- Ca1 Co2 Si2 [I4/mmm, no. 139], biaxial ε$_∥$ = +1.2%, (001) plane: PET-MAD-S 1.6 (machine-learned potential) ΔE vs. the undeformed cell 3.180 meV atom⁻¹, average in-plane stress (σ$_{xx}$ + σ$_{yy}$)/2 (tensile > 0) 2.827 GPa
- ordered Mg$_{0.4}$Cd$_{0.6}$Se [R-3m, no. 166], sheared by +3.6% between the [1-100] and [11-20] axes: optB88-vdW ΔE vs. the undeformed cell 3.126 meV atom⁻¹, shearing stress 1.263 GPa
- cadmoselite (CdSe), under biaxial strain of -1.5% in the (0001) plane, other dimensions fixed: DFT (PBEsol) ΔE vs. the undeformed cell 5.271 meV atom⁻¹, average in-plane stress (σ$_{xx}$ + σ$_{yy}$)/2 (tensile > 0) -1.903 GPa
- Ag3PO4 [P-3m1], -0.5% uniaxial strain along [11-20]: PET-OMAD-S (machine-learned potential) ΔE vs. the undeformed cell 0.068 meV atom⁻¹, axial stress under uniaxial loading (tensile positive) -0.336 GPa
- HgZn2CdSSe3 [Cm], +1.5% biaxial strain in the (001) plane: PET-OMat-S (machine-learned potential) ΔE vs. the undeformed cell 2.552 meV atom⁻¹, average in-plane stress (σ$_{xx}$ + σ$_{yy}$)/2 (tensile > 0) 1.040 GPa
- Be1 Te1 [F-43m, no. 216], +0.75% [001] uniaxial strain: DFT (PBEsol) ΔE vs. the undeformed cell 0.251 meV atom⁻¹, axial stress under uniaxial loading (tensile positive) 0.592 GPa
- O1-NiO$_2$, +1.6% [1-100] uniaxial strain: r2SCAN+D3(BJ) ΔE vs. the undeformed cell 2.699 meV atom⁻¹, axial stress under uniaxial loading (tensile positive) 5.633 GPa
- IrN2 [P21/c], +1.5% uniaxial strain along [100]: r2SCAN meta-GGA ΔE vs. the undeformed cell 4.576 meV atom⁻¹, axial stress under uniaxial loading (tensile positive) 10.52 GPa
- Co1 Mo1 [P4/mmm, no. 123], biaxial ε$_∥$ = +2%, (001) plane: PET-OMat-S (machine-learned potential) ΔE vs. the undeformed cell 12.81 meV atom⁻¹, average in-plane stress (σ$_{xx}$ + σ$_{yy}$)/2 (tensile > 0) 7.655 GPa
- InGaZnO4 [R3m], +2% uniaxial strain along [0001], other dimensions held: r2SCAN+D4 ΔE vs. the undeformed cell 3.909 meV atom⁻¹, axial stress under uniaxial loading (tensile positive) 5.339 GPa
- chalcopyrite CdSnP$_2$ [I-42d, no. 122], sheared by +4.5% between the [001] and [100] axes: r2SCAN meta-GGA ΔE vs. the undeformed cell 6.947 meV atom⁻¹, shearing stress 1.938 GPa
- thortveitite-type Sc2Ge2O7 [C2/m], +3% biaxial strain in the (100) plane: MACE-MPA-0 (machine-learned potential) ΔE vs. the undeformed cell 13.39 meV atom⁻¹, average in-plane stress (σ$_{xx}$ + σ$_{yy}$)/2 (tensile > 0) 5.406 GPa
- LiZrCu4 [F-43m], +3% shear strain between [110] and [001]: PET-MAD-S 1.6 (machine-learned potential) ΔE vs. the undeformed cell 2.425 meV atom⁻¹, shearing stress 1.919 GPa
- cubic HgTe [F-43m, no. 216], +2% [111] uniaxial strain: PBEsol+D3 ΔE vs. the undeformed cell 2.126 meV atom⁻¹, axial stress under uniaxial loading (tensile positive) 1.063 GPa
- In3Al2AsSb4 [R3m], -1% biaxial strain in the (0001) plane: r2SCAN+D4 ΔE vs. the undeformed cell 2.172 meV atom⁻¹, average in-plane stress (σ$_{xx}$ + σ$_{yy}$)/2 (tensile > 0) -1.137 GPa
- wurtzite BN, biaxial ε$_∥$ = +1%, (11-20) plane: PET-OMat-S (machine-learned potential) ΔE vs. the undeformed cell 3.643 meV atom⁻¹, average in-plane stress (σ$_{xx}$ + σ$_{yy}$)/2 (tensile > 0) 9.444 GPa
- PbSnTe2 [R3m], +1.2% uniaxial strain along [1-100]: optB88-vdW ΔE vs. the undeformed cell 0.533 meV atom⁻¹, axial stress under uniaxial loading (tensile positive) 0.415 GPa
- ordered Sn$_{0.25}$Si$_{0.75}$ [R-3m, no. 166], biaxial ε$_∥$ = -1.5%, (0001) plane: CHGNet 0.3.0 (machine-learned potential) ΔE vs. the undeformed cell 2.329 meV atom⁻¹, average in-plane stress (σ$_{xx}$ + σ$_{yy}$)/2 (tensile > 0) -1.171 GPa
- alpha′-Ag3In [Pm-3m], +1% uniaxial strain along [111], other dimensions held: AM05 (remark: doubtful: the k-mesh, or the interpolation on it, may be too coarse) ΔE vs. the undeformed cell 0.592 meV atom⁻¹, axial stress under uniaxial loading (tensile positive) 1.201 GPa
- ordered In$_{0.75}$Ga$_{0.25}$Se$_{0.5}$S$_{0.5}$ [R3m, no. 160], biaxial ε$_∥$ = +1%, (0001) plane: r2SCAN+D3(BJ) ΔE vs. the undeformed cell 1.636 meV atom⁻¹, average in-plane stress (σ$_{xx}$ + σ$_{yy}$)/2 (tensile > 0) 0.972 GPa
- Al2 Fe7 [P-3m1, no. 164], biaxial ε$_∥$ = +3.6%, (0001) plane: MACE-MPA-0 (machine-learned potential) ΔE vs. the undeformed cell 34.21 meV atom⁻¹, average in-plane stress (σ$_{xx}$ + σ$_{yy}$)/2 (tensile > 0) 11.96 GPa
- hexagonal Co$_3$N, under biaxial strain of -2.25% in the (11-20) plane, other dimensions fixed: PET-OMat-S (machine-learned potential) ΔE vs. the undeformed cell 15.07 meV atom⁻¹, average in-plane stress (σ$_{xx}$ + σ$_{yy}$)/2 (tensile > 0) -11.86 GPa
- Ba1 Cu2 Ge1 S3 Se1 [P1, no. 1], biaxial ε$_∥$ = -1%, (100) plane: r2SCAN+D3(BJ) ΔE vs. the undeformed cell 1.321 meV atom⁻¹, average in-plane stress (σ$_{xx}$ + σ$_{yy}$)/2 (tensile > 0) -0.935 GPa
- Al3 As1 P1 Sb1 [P3m1, no. 156], under biaxial strain of +2.4% in the (11-20) plane, other dimensions fixed: r2SCAN meta-GGA ΔE vs. the undeformed cell 14.45 meV atom⁻¹, average in-plane stress (σ$_{xx}$ + σ$_{yy}$)/2 (tensile > 0) 3.815 GPa